At the DFT (r2SCAN) level, Mg2SeS (Pna21) shows a magnetic moment of 0.00 μB per atom.
According to hybrid DFT (HSE06), MgIn2SiAs4 (I-4) has a magnetic moment of 0.00 μB per atom.
At the r2SCAN+D4 level, rhombohedral Bi₃S₄ (R-3m) shows a magnetic moment of 0.00 μB per atom.
At the r2SCAN+U level, triclinic CuV₂O₆ (copper(II) metavanadate) (P-1) (remark: the magnetic order is undecided) shows a magnetic moment of 0.11 μB per atom.
According to DFT (r2SCAN), rhombohedral PbPt₄Rh₃O₈ (R-3m) has a magnetic moment of 0.00 μB per atom.
According to r2SCAN+rVV10, trigonal Pb₃SbTe₂ (P-3m1) has a magnetic moment of 0.00 μB per atom.
According to DFT (r2SCAN), hexagonal HfVN₃ (P6₃/mmc) has a magnetic moment of 0.01 μB per atom.
At the DFT (r2SCAN) level, monoclinic La₂ThSc₃Bi₄Sb₂ (C2/m) shows a magnetic moment of 0.00 μB per atom.